Crystal	Space group	Case	Functional	Remark	Result
WRu₃Ge₄	R3	-	RPA@r²SCAN	-	ΔE_f -0.1 eV/atom
AgZn₃InO₅	P1	-	GGA-PBEsol	-	ΔE_f -1.2 eV/atom
InGa6P7	R3m	+2% biaxial strain in the (0001) plane	GFN1-xTB (tight binding)	-	E_strained − E_unstrained 8.051 meV atom⁻¹; average in-plane stress (σ_xx + σ_yy)/2 (tensile > 0) 2.733 GPa
Y₂Sc₂AlN₅	R3m	+2% uniaxial strain along [1-100]	PET-OMAD-S+D3(BJ) (machine-learned potential)	-	minimum optical phonon frequency ω_min at the Γ point (imaginary modes negative) 105.8 cm^-1
CuAgS₂C₂O₆F₆	R3	-	DFT-LDA	-	average volume per atom 12 Å3/atom
CsCaSb	P4/nmm	-	HSE	-	calculated lowest direct band-gap energy E_dir 2.389 eV; hole effective mass m_h* harmonically averaged over directions 2.083 m_0
CrCo₂Ni₂	C2/m	-	HSE	doubtful: the cell isn't fully relaxed	ΔE_f 0.0 eV/atom
ordered SnS₀.₅Se₀.₅Te	P3m1	-	HSE06+D3(BJ)	-	bulk modulus B_0 41 GPa
BClBrI	P2₁/m	-	r²SCAN+D3(BJ)	-	electron effective mass m* 2.11 m_0
RhCu₂In	P4/mmm	+2.4% uniaxial strain along [001]	SevenNet-l3i5 (machine-learned potential)	-	average volume per atom 15 Å3/atom
chalcopyrite ZnSiSb₂	-	-	GGA-PBEsol	-	ΔE_f 0.1 eV/atom
ordered Ba₀.₂₅Sr₀.₇₅ClI	I4mm	-	GGA-PBEsol	without LO-TO splitting	highest Γ-point phonon frequency 159 cm^-1
ordered GaP₀.₆Sb₀.₄	R3m	-	GGA-PBEsol	-	lattice parameter a 4.035 Å; c-axis lattice parameter 49.62 Å; ρ_calc 4.877 g/cc; mean nearest-neighbour (NN) spacing 2.409 Å; shortest Ga–neighbor distance in the first coordination shell 2.343 Å; longest Ga–neighbour distance in the first coordination sphere 2.641 Å
RbBC	P6₃/mmc	-	PET-OMAD-S (machine-learned potential)	-	bulk modulus B_0 126 GPa
Al₄NP₂As	P4̄m2	-	HSE	-	calculated lowest direct band-gap energy E_dir 1.663 eV; G_H 55.66 GPa; Hill Young's modulus E_H 141.4 GPa; C11 192.1 GPa; C12 53.96 GPa; C13 76.93 GPa
MoSi₅C₆	P3m1	-	r²SCAN+SOC	-	mean density of states in a window of roughly ±0.4 eV centred on E_F 0.170 states/eV per atom
Rh2CuInB	P4/mmm	-	OFR2	-	mean density of states in a window of roughly ±0.2 eV centred on E_F 0.257 states/eV per atom
IrC	P6₃/mmc	on the lattice of IrB	GGA-PBEsol	-	mean density of states in a window of roughly ±0.2 eV centred on E_F 0.741 states/eV per atom
Ba₂SrO₃	Immm	-	TASK	-	electron effective mass m* 0.52 m_0
Li₂NaInI₄	P2/m	-	MVS	-	hole effective mass m_h* harmonically averaged over directions 0.851 m_0
InAlS3	R3c	-	r²SCAN	-	elastic Debye temperature θ_D 394.1 K
SrCaNI	P3̄m1	-	GGA-PBEsol	-	C33 92.97 GPa; C44 27.65 GPa; polycrystalline Poisson's ratio ν (Hill average) 0.247; polycrystalline longitudinal sound velocity 4.461 km/s; aggregate shear-wave velocity V_S 2.587 km/s; elastic Debye temperature θ_D 296.5 K
BaMgAl3	I-4m2	-1% uniaxial strain along [100]	optB88-vdW	-	calculated band-gap energy 0.0 eV
MgAu3B	Amm2	-	r²SCAN	-	calculated band-gap energy 0.0 eV